layered perovskite K₂MgF₄ by r2SCAN meta-GGA => surface energy weighted by Wulff facet area fractions 0.37 J/m², dominant facet family's share of the equilibrium crystal shape (ECS) area 53 %, particle flatness (Wulff model) 2.05, equilibrium crystal shape (ECS) elongation 1, equilibrium crystal shape (ECS) sphericity Ψ 0.79, formation energy E_f of 5 nm NPs -3.346 eV/atom
La₂Os₂I [P6̄m2, hexagonal], face: (0 0 1) by r2SCAN meta-GGA => surface energy weighted by Wulff facet area fractions 0.66 J/m², dominant facet family's share of the equilibrium crystal shape (ECS) area 43 %, particle flatness (Wulff model) 2.6, equilibrium crystal shape (ECS) elongation 1, equilibrium crystal shape (ECS) sphericity Ψ 0.81, proportion of the equilibrium crystal habit covered by {0001} faces 43 %
Cs₂B₉C₂N₇ [Amm2, orthorhombic] by r2SCAN meta-GGA => surface energy weighted by Wulff facet area fractions 0.53 J/m², dominant facet family's share of the equilibrium crystal shape (ECS) area 73 %, particle flatness (Wulff model) 6.4
TlTmS2 [R-3m] by r2SCAN meta-GGA => surface energy weighted by Wulff facet area fractions 0.31 J/m², dominant facet family's share of the equilibrium crystal shape (ECS) area 51 %, particle flatness (Wulff model) 2.6, equilibrium crystal shape (ECS) elongation 1, equilibrium crystal shape (ECS) sphericity Ψ 0.75, formation energy E_f of 5 nm NPs -1.655 eV/atom
BaLuSb [I4/mmm, tetragonal], face: (0 0 1) by r2SCAN+rVV10 => surface energy weighted by Wulff facet area fractions 0.58 J/m², dominant facet family's share of the equilibrium crystal shape (ECS) area 45 %, particle flatness (Wulff model) 1.95, equilibrium crystal shape (ECS) elongation 1, formation energy E_f of 5 nm NPs -0.784 eV/atom, proportion of the equilibrium crystal habit covered by {001} faces 45 %
SmF₃ [Pnma, orthorhombic] by r2SCAN meta-GGA => surface energy weighted by Wulff facet area fractions 0.75 J/m², dominant facet family's share of the equilibrium crystal shape (ECS) area 39 %, particle flatness (Wulff model) 1.05, equilibrium crystal shape (ECS) elongation 1.04, equilibrium crystal shape (ECS) sphericity Ψ 0.90, formation energy E_f of 5 nm NPs -4.411 eV/atom
PaSbO₄ [C2/c, monoclinic] by r2SCAN meta-GGA => surface energy weighted by Wulff facet area fractions 0.48 J/m², dominant facet family's share of the equilibrium crystal shape (ECS) area 52 %, particle flatness (Wulff model) 1.75, equilibrium crystal shape (ECS) elongation 1.04, equilibrium crystal shape (ECS) sphericity Ψ 0.78, formation energy E_f of 5 nm NPs -2.722 eV/atom
Sr₃ErCrO₆ [R3̄c, rhombohedral] by r2SCAN meta-GGA => surface energy weighted by Wulff facet area fractions 1.19 J/m², dominant facet family's share of the equilibrium crystal shape (ECS) area 55 %, particle flatness (Wulff model) 1
T2-MgAl2C2 [P-3m1] by r2SCAN meta-GGA => surface energy weighted by Wulff facet area fractions 1.58 J/m², dominant facet family's share of the equilibrium crystal shape (ECS) area 64 %, particle flatness (Wulff model) 1.24, equilibrium crystal shape (ECS) elongation 1, equilibrium crystal shape (ECS) sphericity Ψ 0.87, formation energy E_f of 5 nm NPs -0.034 eV/atom
SrScSb [I4/mmm, tetragonal], face: (0 0 1) by r2SCAN+rVV10 => surface energy weighted by Wulff facet area fractions 0.69 J/m², dominant facet family's share of the equilibrium crystal shape (ECS) area 45 %, particle flatness (Wulff model) 1.65, equilibrium crystal shape (ECS) elongation 1, formation energy E_f of 5 nm NPs -0.815 eV/atom, proportion of the equilibrium crystal habit covered by {001} faces 38 %
Nd4CdS5F4 [P4/nmm], face: (1 1 5) by r2SCAN meta-GGA => surface energy weighted by Wulff facet area fractions 0.61 J/m², dominant facet family's share of the equilibrium crystal shape (ECS) area 45 %, particle flatness (Wulff model) 2.04, equilibrium crystal shape (ECS) elongation 1, equilibrium crystal shape (ECS) sphericity Ψ 0.83, formation energy E_f of 5 nm NPs -2.873 eV/atom
CsB₄CN₃ [Cmcm, orthorhombic] by r2SCAN meta-GGA => surface energy weighted by Wulff facet area fractions 0.69 J/m², dominant facet family's share of the equilibrium crystal shape (ECS) area 73 %, particle flatness (Wulff model) 5.19, equilibrium crystal shape (ECS) elongation 1, equilibrium crystal shape (ECS) sphericity Ψ 0.60, formation energy E_f of 5 nm NPs -0.893 eV/atom
Y2CF2 [P-3m1], face: (0 0 1) by r2SCAN meta-GGA => surface energy weighted by Wulff facet area fractions 0.63 J/m², dominant facet family's share of the equilibrium crystal shape (ECS) area 54 %, particle flatness (Wulff model) 2.69, equilibrium crystal shape (ECS) elongation 1, equilibrium crystal shape (ECS) sphericity Ψ 0.73, formation energy E_f of 5 nm NPs -2.609 eV/atom